Calculated properties

- (001)-oriented Ba₃NF₃ surface [P2₁/m], F-terminated, with Ba beneath, from the bulk band edges: r²SCAN electron affinity 0.31 eV
- (111)-oriented CaSr₅O₆ surface [C2/m], Sr₂O₂-terminated, with SrCaO₂ beneath, from the bulk band edges: HSE electron affinity -0.25 eV
- Ti2Ru3As2 [R3m], (10-11) surface, ending in Ti over Ru, As, Ru, Ti and Ru, from the bulk band edges: HSE electron affinity 2.35 eV
- Zn2PN3 [Cmc21], (010) surface, ending in N over Zn2P, from the bulk band edges: r²SCAN electron affinity 2.56 eV